Calculated properties

compound & system & theory & remark & shortest bond length Ti-N [Å] & longest bond length Ti-N [Å] & bond length Ti-F (to the adsorbate) [Å] \\
\hline
clean TiN(100) surface & surface Ti atom (bonded to 5 N, and to F of the adsorbate; 0.2 Å above the adsorbate-free surface's top heavy atom; one of 3 alike) beside reacted ClF3 (split into Cl (on Ti) and 3 × F (on Ti)), coverage = 0.86/nm2 & r2SCAN+rVV10 & other products may be lower & 2.12 & 2.29 & 1.79 \\